transition-state theory on rev-vdW-DF2//r2SCAN+rVV10 predicts that the reaction [C4H9S]* + HfCp(OMe)3 → OMe* + [C4H9S]Hf(C5H5)(OMe)2 (HfCp(OMe)3 = (cyclopentadienyl)trimethoxohafnium) at a full inhibitor layer of butanethiol (bound by BuSH → C4H9S* + ½ H2; 5.7 per nm²) on bare Ru(0001) slab (10 Pa gas pressure, 1.57 nm² cell) (remark: not checked against measurements; from a constrained structure, not a true saddle; with estimated vibrations) has a log10 of the rate constant of the reaction from the adsorbed state in s⁻¹ (250 °C) of -56.2.

transition-state theory on ωB97M-V//r2SCAN+rVV10 gives the reaction BuCCH → C6H10(HO)* (in which the surface's Si-O bond parts, with what it took from the surface in brackets; BuCCH = 1-hexyne) on amorphous SiO₂ with 4.1 OH/nm² (10 Pa gas pressure, 1.45 nm² cell) (remark: r2SCAN+rVV10 missed its lab check on sticking probabilities; one patch of a glass that a learned potential made; the slab has a lower form; with estimated vibrations) a log10 of the rate constant of the reaction from the adsorbed state in s⁻¹ (250 °C) of -11.8.

transition-state theory on HSE06-D3(BJ)//r2SCAN+rVV10 predicts that the reaction O-[C4H12NSi]* + MoOF4 → O-MoOF3* + [C4H12NSi]F at a full inhibitor layer of bis(dimethylamino)dimethylsilane (bound by SiMe2(NMe2)2 + H* → SiC4H12N* + C2H7N; 1.8 per nm²) on amorphous Al₂O₃ with 7.2 OH/nm² (10 Pa gas pressure, 1.11 nm² cell) (remark: not checked against measurements; from a constrained structure, not a true saddle; one patch of a glass that a learned potential made; other bonds change too; the slab has a lower form; with estimated vibrations) has a log10 of the rate constant of the reaction from the adsorbed state in s⁻¹ (400 °C) of -0.9.

transition-state theory on optB88-vdW//r2SCAN+rVV10 gives the reaction [CH3O3S]* + Hf(NMe2)4 → NMe2* + [CH3O3S]Hf(NMe2)3* (Hf(NMe2)4 = tetrakis(dimethylamido)hafnium) at a full inhibitor layer of methanesulfonic acid (bound by MeSO3H → CH3SO3* + ½ H2; 6.1 per nm²) on bare W(110) slab (10 Pa gas pressure, 1.48 nm² cell) (remark: not checked against measurements; an inhibitor lifts off the surface, over an unknown barrier; from a constrained structure, not a true saddle; includes a rearrangement of the surface; with estimated vibrations) a log10 of the rate constant of the reaction from the adsorbed state in s⁻¹ (250 °C) of -57.0.

transition-state theory on optB88-vdW//r2SCAN+rVV10 gives the reaction N-H* + HfCl4 → N-HfCl3* + HCl at a full inhibitor layer of 1,2,4-triazole (bound by triazole + NH2* → C2H2N3* + NH3; 3.4 per nm²), less one molecule per cell, on NH₂/NH-terminated amorphous Si₃N₄ (4.3 NH₂/nm², 4.3 NH/nm²) (10 Pa gas pressure, 1.16 nm² cell) (remark: not checked against measurements; an unconfirmed saddle; its edge-sharing tetrahedra may be unusually reactive; one patch of a glass that a learned potential made; the slab has a lower form; with estimated vibrations) a log10 of the rate constant of the reaction from the adsorbed state in s⁻¹ (250 °C) of -8.9.

transition-state theory on optB88-vdW//r2SCAN+rVV10 gives the reaction [C2H2N3]* + Ru(EtCp)2 → EtCp* + [C2H2N3]Ru(EtCp)* (Ru(EtCp)2 = bis(ethylcyclopentadienyl)ruthenium) at a full inhibitor layer of 1,2,4-triazole (bound by triazole → C2H2N3* + ½ H2; 5.6 per nm²) on bare TiN(100) surface (10 Pa gas pressure, 1.78 nm² cell) (remark: not checked against measurements; from a constrained structure, not a true saddle; with estimated vibrations) a log10 of the rate constant of the reaction from the adsorbed state in s⁻¹ (250 °C) of -72.5.

transition-state theory on ωB97M-V//r2SCAN+rVV10 gives the reaction [CH3O3S]* + Hf(NMe2)4 → NMe2* + [CH3O3S]Hf(NMe2)3* (Hf(NMe2)4 = tetrakis(dimethylamido)hafnium) at a full inhibitor layer of methanesulfonic acid (bound by MeSO3H + OH* → CH3SO3* + H2O; 4.2 per nm²), less one molecule per cell, on amorphous HfO₂ with 6.7 OH/nm² (10 Pa gas pressure, 1.19 nm² cell) (remark: not checked against measurements; from a constrained structure, not a true saddle; one patch of a glass that a learned potential made; the reference layer relaxed to a lower form; with estimated vibrations) a log10 of the rate constant of the reaction from the adsorbed state in s⁻¹ (250 °C) of 1.9.

transition-state theory on rev-vdW-DF2//r2SCAN+rVV10 gives the reaction [C6H5N]H* + RuO4 → [C6H5N]ORuO2(OH)* at a full inhibitor layer of aniline (bound by aniline → C6H6N* + ½ H2; 5.4 per nm²), less one molecule per cell, on bare Cu(111) slab (10 Pa gas pressure, 1.48 nm² cell) (remark: not checked against measurements; the adsorbed precursor is ionized, so this holds only at about one per cell; with estimated vibrations) a log10 of the rate constant of the reaction from the adsorbed state in s⁻¹ (250 °C) of 4.4.